Calculated properties

Cd2P2Se2Sr3 [R-3m, #166]; r2SCAN; shear modulus of elasticity: 34 GPa; Young's modulus: 83 GPa
CuV2O6 [P-1]; r2SCAN+U+rVV10; shear modulus of elasticity: 25 GPa; Young's modulus: 64 GPa
Al2PoTi4 [P4/nmm, #129]; r2SCAN; shear modulus of elasticity: 44 GPa; Young's modulus: 113 GPa
TiPdPt2 [P4/mmm]; r2SCAN; shear modulus of elasticity: 115 GPa; Young's modulus: 296 GPa
Co3Ni2Pt [C2, #5]; r2SCAN; shear modulus of elasticity: 88 GPa; Young's modulus: 233 GPa
Al2Li2O5V [P-1, #2]; r2SCAN; shear modulus of elasticity: 117 GPa; Young's modulus: 284 GPa
Y2BiO2 [I4/mmm]; r2SCAN+D4; shear modulus of elasticity: 38 GPa; Young's modulus: 97 GPa
Mg15Se11Te4 [P21, #4]; r2SCAN; shear modulus of elasticity: 16 GPa; Young's modulus: 43 GPa
As2Ba10Se7 [P21/c, #14]; r2SCAN; shear modulus of elasticity: 18 GPa; Young's modulus: 46 GPa
Cu2O5Si2 [P1, #1]; r2SCAN+U+rVV10; shear modulus of elasticity: 25 GPa; Young's modulus: 60 GPa
Pa4ZrN5 [I4/m]; PBEsol; shear modulus of elasticity: 109 GPa; Young's modulus: 285 GPa
MoSe8W3 [P-6m2, #187]; r2SCAN+rVV10; shear modulus of elasticity: 37 GPa; Young's modulus: 90 GPa
GeNi4P [Pnma, #62]; r2SCAN; shear modulus of elasticity: 54 GPa; Young's modulus: 147 GPa
GeSc [P63/mmc, #194]; r2SCAN; shear modulus of elasticity: 48 GPa; Young's modulus: 119 GPa
F8La2Sn [R-3m, #166]; r2SCAN; shear modulus of elasticity: 31 GPa; Young's modulus: 85 GPa
In2Ni12TaTe2 [I4mm, #107]; r2SCAN; shear modulus of elasticity: 67 GPa; Young's modulus: 176 GPa
B4Mg3 [P63/mmc, #194]; r2SCAN; shear modulus of elasticity: 74 GPa; Young's modulus: 182 GPa
Mn4N5Sc [Immm, #71]; PBEsol; shear modulus of elasticity: 133 GPa; Young's modulus: 329 GPa
Ca4Pd4GeSb [C2/m]; r2SCAN; shear modulus of elasticity: 31 GPa; Young's modulus: 81 GPa
Li2Mg3Ni [P-3m1, #164]; r2SCAN; shear modulus of elasticity: 26 GPa; Young's modulus: 65 GPa
CsHf6N10RbSc2 [Pm, #6]; r2SCAN; shear modulus of elasticity: 102 GPa; Young's modulus: 254 GPa
Li5N3Zn2 [R3m, #160]; r2SCAN; shear modulus of elasticity: 59 GPa; Young's modulus: 145 GPa
GaVO4 [P-1]; r2SCAN+U; shear modulus of elasticity: 49 GPa; Young's modulus: 128 GPa
O12Ta2Y5 [C2/m, #12]; r2SCAN; shear modulus of elasticity: 74 GPa; Young's modulus: 192 GPa